Calculated properties

| Crystal | Method | Si-Br distance (new bond in the first product) [Å] | Si-Br Mayer bond order (new bond in the first product) | Hirshfeld charge on the Si in the first product [e] | H-H distance (new bond in the second product) [Å] | H-H Mayer bond order (new bond in the second product) |
|---|---|---|---|---|---|---|
| SiH$_{3}$N(CH$_{3}$)$_{2}$ + HBr → SiH$_{2}$BrN(CH$_{3}$)$_{2}$ + H$_{2}$ (gas-phase protonolysis) | ωB97X-D3(BJ) | 2.24 | 1.09 | 0.35 | 0.76 | 1.00 |